Calculations on ordered Si0.1Ge0.9 in #44 ((100) in-plane biaxial strain of -1.5%) with DFT (PBEsol) yield a volume of 22.2 Å3/atom.